[r2SCAN+rVV10] ScF3(100) (Pm-3m)/GaAs(100) (F-43m) stack, coincidence cell 2: shortest nearest-neighbour distance across the interface = 1.94 Å, interface dipole barrier = 0.639 eV